Computed values

With RPBE//rev-vdW-DF2, we obtain for the reaction tmm* → CH2CCH2* + CH2* on Al-terminated NiAl(100) (tmm: trimethylenemethane) an E_TS − E_IS, with the adsorbed reactant as initial state of 2.13 eV.
With optB88-vdW//rev-vdW-DF2, we obtain for the elementary step SiCl₄* → SiCl₃* + Cl* on the Si termination of TaSi₂(101̄2) at 6.5 nm⁻² Br precoverage (1.53 nm² cell) (remark: the same calculation in rev-vdW-DF2 missed its lab check on clean surfaces' barriers; the barrier may be too high, as the path starts above the reactants' lowest state; the layer rearranges into a higher form than its reference, and a lower one may exist; DFT didn't follow the whole path) an E_TS − E_IS, with the adsorbed reactant as initial state of 2.23 eV, a transition-state energy relative to the gas-phase reactant of 1.73 eV and a transition-state destabilization relative to the clean surface, both energies referenced to the gas (positive = less stable) of 1.71 eV.
Calculations on the reaction Hf(NH3)CpCl* → Hf(NH3)(Cp)* + Cl* on Hf/N-terminated HfN(100) with RPBE//rev-vdW-DF2 yield an E_TS − E_IS, with the adsorbed reactant as initial state of 0.46 eV.
Calculations on the reaction HfCpCl3* → HfCl3* + (Cp)* on Si-terminated HfSi(210) (axes b < c < a) with rev-vdW-DF2 (remark: this method missed its lab check; DFT didn't follow the whole path) yield an E_TS − E_IS, with the adsorbed reactant as initial state of 0.75 eV and a transition-state energy relative to the gas-phase reactant of -1.63 eV.
With r²SCAN+rVV10//rev-vdW-DF2, we obtain for MoO₂I₂* → MoOI₂* + O* on Mo(110) precovered with 10.7 O/nm² (1.12 nm² cell) (remark: the same calculation in rev-vdW-DF2 missed its lab check on clean surfaces' barriers; the layer rearranges into a higher form than its reference, and a lower one may exist; it may split as it lands; the layer has a lower arrangement that the search missed; the barrier may be far too high, as the path may not begin at the reactant's lowest pose) an E_TS − E_IS, with the adsorbed reactant as initial state of 0.69 eV.
Calculations on bond scission in Al(CH₃)₃* to give Al(CH₃)₂* and CH₃* on Al-terminated RuAl(100) with a pre-existing F adlayer of 13.0 atoms per nm² (1.07 nm² cell) with optB88-vdW//rev-vdW-DF2 (remark: the same calculation in rev-vdW-DF2 missed its lab check on clean surfaces' barriers; the surface itself rearranges; the layer rearranges into a higher form than its reference, and a lower one may exist; an earlier saddle may be higher) yield an E_TS − E_IS, with the adsorbed reactant as initial state of 0.20 eV and an E_a,rev (from separately adsorbed products) of 1.11 eV.
Calculations on the decomposition CHCC* → CH* + C2* on CuAl(001) in its η2 phase (Al/Cu-terminated, axes b < c < a) with RPBE//rev-vdW-DF2 (remark: the surface itself rearranges; a much lower path may exist) yield an E_TS − E_IS, with the adsorbed reactant as initial state of 2.11 eV.
Calculations on the reaction AlCl3* → AlCl2* + Cl* on Al-terminated Al3Ti(110) precovered with 6.4 I per nm² (1.4 nm² cell) with rev-vdW-DF2 (remark: this method missed its lab check on clean surfaces' barriers; an adsorbed state may be short-lived; the layer has a lower arrangement that the search missed; the saddle has no imaginary mode on a rigid slab; getting through the layer probably has a higher barrier; the saddle is mainly another motion than the bond's breaking) yield an E_TS − E_IS, with the adsorbed reactant as initial state of 1.40 eV.
Calculations on the reaction Ni(iPr-dad)2* → Ni(CH3CH(CH3)NCHCHNC(CH3)CH3)(iPr-dad)* + H* on Ni/Si-terminated NiSi(111) precovered with 2.6 H per nm² (1.54 nm² cell, iPr-dad: 1,4-diisopropyl-1,4-diazabutadiene) with r²SCAN+rVV10//rev-vdW-DF2 (remark: the same calculation in rev-vdW-DF2 missed its lab check on clean surfaces' barriers) yield an E_TS − E_IS, with the adsorbed reactant as initial state of 0.12 eV.
With RPBE//rev-vdW-DF2, we obtain for the reaction Ru(EtCp)(dmpd)* → Ru(EtCp)* + dmpd* on Ru(0001) precovered with 3.8 NH per nm² (1.59 nm² cell, dmpd: 2,4-dimethylpentadienyl) (remark: the barrier may be too high, as the path starts above the reactants' lowest state; the path may rise further; only an estimate, as no saddle converged; the reactant is unbound in this method, so this means little) an E_TS − E_IS, with the adsorbed reactant as initial state of 2.43 eV.
With r²SCAN+rVV10//rev-vdW-DF2, we obtain for the loss of one H atom from adsorbed CH₂CH(CH₂)O to the Rh(100) surface, leaving CH₂CH(CH)O* and H* (remark: the same calculation in rev-vdW-DF2 missed its lab check) an E_TS − E_IS, with the adsorbed reactant as initial state of 0.64 eV.
Calculations on SiH₃CH₃* dissociation to CH₃* and SiH₃* on Si-precovered, Si-terminated NiSi₂(111) (15.6 added atoms/nm²) (1.15 nm² cell) with rev-vdW-DF2 (remark: this method missed its lab check on clean surfaces' barriers) yield an E_TS − E_IS, with the adsorbed reactant as initial state of 1.76 eV and a transition-state energy relative to the gas-phase reactant of 1.52 eV.
Calculations on dissociation of adsorbed cyclo[CH(SiCl₂)CHCHCHCH] into adsorbed cyclo[CH(SiCl)CHCHCHCH] and adsorbed Cl on the Mo/Si-terminated tetragonal MoSi₂(110) slab with RPBE//rev-vdW-DF2 yield an E_TS − E_IS, with the adsorbed reactant as initial state of 0.07 eV.
With rev-vdW-DF2, we obtain for the reaction SiH3CH3* → SiH2CH3* + H* on Si-terminated MnP-type RhSi(011) (axes b < a < c) precovered with 4.4 CH2CHCH2 per nm² (1.58 nm² cell) (remark: this method missed its lab check on clean surfaces' barriers; the barrier may be too high, as the path starts above the reactants' lowest state; the saddle is mainly another motion than the bond's breaking) an E_TS − E_IS, with the adsorbed reactant as initial state of 0.72 eV, an E_a,rev (from separately adsorbed products) of 1.18 eV and a transition-state energy relative to the gas-phase reactant of 0.42 eV.
Calculations on the reaction H2* → 2 H* on Si-terminated CoSi2(111) precovered with 10.8 H per nm² (1.12 nm² cell) with optB88-vdW//rev-vdW-DF2 (remark: the same calculation in rev-vdW-DF2 missed its lab check on clean surfaces' barriers) yield an E_TS − E_IS, with the adsorbed reactant as initial state of 1.03 eV, an E_a,rev (from separately adsorbed products) of 1.58 eV and a transition-state energy relative to the gas-phase reactant of 0.95 eV.
With RPBE//rev-vdW-DF2, we obtain for AlI₃* → AlI₂* + I* on Al/Cu-terminated θ-CuAl₂(101) an E_TS − E_IS, with the adsorbed reactant as initial state of 0.04 eV and a transition-state energy relative to the gas-phase reactant of -0.87 eV.
With RPBE//rev-vdW-DF2, we obtain for the loss of one H atom from adsorbed CHCHCHCHC to the Pt(111) surface, leaving CCHCHCHC* and H* an E_TS − E_IS, with the adsorbed reactant as initial state of 0.58 eV.
With rev-vdW-DF2, we obtain for the elementary step Si₂Cl₆* → SiCl₂SiCl₃* + Cl* on the Si termination of Mo₃Si(110) at 5.9 nm⁻² Br precoverage (1.35 nm² cell) (remark: this method missed its lab check on clean surfaces' barriers; DFT didn't follow the whole path) an E_TS − E_IS, with the adsorbed reactant as initial state of 1.24 eV and a transition-state energy relative to the gas-phase reactant of 0.84 eV.
Calculations on the reaction Al(CH3)2Cl* → Al(CH3)2* + Cl* on Al/Ir-terminated IrAl(110) precovered with 15.6 Ir per nm² (1.02 nm² cell) with optB88-vdW//rev-vdW-DF2 (remark: the same calculation in rev-vdW-DF2 missed its lab check on clean surfaces' barriers; a bond is so stretched that an adsorbate may be little more than its pieces; an adsorbed state may be short-lived; it may split as it lands; the barrier may be far too high, as the path may not begin at the reactant's lowest pose) yield an E_TS − E_IS, with the adsorbed reactant as initial state of 0.33 eV.
Calculations on the reaction Ir(hfac)(CO)2* → Ir(CO)2* + hfac* on Ir(111) precovered with 1.2 hfac per nm² (1.61 nm² cell, hfac: hexafluoroacetylacetonate) with rev-vdW-DF2 (remark: this method missed its lab check on clean surfaces' barriers; the barrier may be too high, as the path starts above the reactants' lowest state; DFT didn't follow the whole path) yield an E_TS − E_IS, with the adsorbed reactant as initial state of 1.35 eV and a transition-state energy relative to the gas-phase reactant of -1.49 eV.
With rev-vdW-DF2, we obtain for the reaction Al(CH3)2Cl* → Al(CH3)2* + Cl* on Al-terminated γ-TiAl(110) precovered with 7.3 Br per nm² (1.37 nm² cell) (remark: this method missed its lab check on clean surfaces' barriers; the surface itself rearranges; the layer has a lower arrangement that the search missed; may include a further rebuilding of the surface) an E_TS − E_IS, with the adsorbed reactant as initial state of 0.55 eV.
With optB88-vdW//rev-vdW-DF2, we obtain for the dissociation of adsorbed CH₃CH into adsorbed CH₃C and H on the Si/Ti-terminated Ti₅Si₃(0001) surface (remark: the same calculation in rev-vdW-DF2 missed its lab check; the program warned about an electronic state) an E_TS − E_IS, with the adsorbed reactant as initial state of 0.50 eV.
With optB88-vdW//rev-vdW-DF2, we obtain for the reaction Zr(MeCp)2* → Zr(cyclo[C(CH2)CHCHCHCH])(MeCp)* + H* on Si-terminated ZrSi2(021) (axes c < a < b) (remark: the same calculation in rev-vdW-DF2 missed its lab check) an E_TS − E_IS, with the adsorbed reactant as initial state of 1.32 eV.
Calculations on H atom transfer from adsorbed CH₃CHCH₂ to the Si-terminated Mo₅Si₃(110) surface, leaving CH₃CHCH* with optB88-vdW//rev-vdW-DF2 (remark: the same calculation in rev-vdW-DF2 missed its lab check) yield an E_TS − E_IS, with the adsorbed reactant as initial state of 0.82 eV and a transition-state energy relative to the gas-phase reactant of -0.57 eV.